DFT results

Task: estimate the r2SCAN result for Rb2InCrI6 (space group P-1).
Answer: ΔE$_{f}$ -1.0 eV/atom

Q: What does r2SCAN+rVV10 give for cesium tin oxide (Cs$_{2}$Sn$_{2}$O$_{3}$) (space group R3m)?
A: The ΔE$_{f}$ is -1.6 eV/atom.

Q: What does r2SCAN give for erbium nickel silicide (Er$_{3}$NiSi$_{3}$) (space group C2/m)?
A: The ΔE$_{f}$ is -0.9 eV/atom.

Task: estimate the r2SCAN result for hafnium copper silicide (Hf$_{4}$CuSi$_{4}$) (space group C2/m).
Answer: ΔE$_{f}$ -0.8 eV/atom

Q: What does r2SCAN give for NaAu2As2 (space group Cmcm)?
A: The ΔE$_{f}$ is -0.2 eV/atom.

Task: estimate the r2SCAN result for intermetallic LiCoNiAl$_{4}$ (space group P4/mmm).
Answer: ΔE$_{f}$ -0.4 eV/atom

Task: estimate the r2SCAN result for intermetallic Th$_{2}$Re$_{3}$Al (space group P6$_{3}$/mmc).
Answer: ΔE$_{f}$ -0.2 eV/atom

Q: What does r2SCAN+rVV10 give for tetragonal CsAuCl$_{3}$ perovskite (space group I4/mmm)?
A: The ΔE$_{f}$ is -1.3 eV/atom.

Q: What does r2SCAN+rVV10 give for potassium magnesium chloride (KMgCl$_{3}$) (space group P4/mbm)?
A: The ΔE$_{f}$ is -2.3 eV/atom.

Task: estimate the r2SCAN result for Li2SnAs2 (space group I-42d).
Answer: ΔE$_{f}$ -0.5 eV/atom

Task: estimate the r2SCAN+rVV10 result for cesium bismuth bromide (Cs$_{2}$BiBr$_{5}$) (space group Pnma).
Answer: ΔE$_{f}$ -1.5 eV/atom

Q: What does HSE06 give for cristobalite-like BPO$_{4}$?
A: The ΔE$_{f}$ is -2.4 eV/atom.

Task: estimate the r2SCAN+rVV10 result for Li3YPdBi2 (space group R3m).
Answer: ΔE$_{f}$ -0.7 eV/atom

Task: estimate the PBEsol result for scandium titanium nitride (ScTiN$_{2}$) (space group R$\bar{3}$m).
Answer: ΔE$_{f}$ -2.0 eV/atom

Q: What does r2SCAN give for barium cadmium germanide (BaCdGe) (space group P6$_{3}$/mmc)?
A: The ΔE$_{f}$ is -0.6 eV/atom.

Q: What does PBE give for zirconium titanium nitride (Zr$_{2}$TiN$_{3}$) (space group I4/mmm)?
A: The ΔE$_{f}$ is -1.7 eV/atom.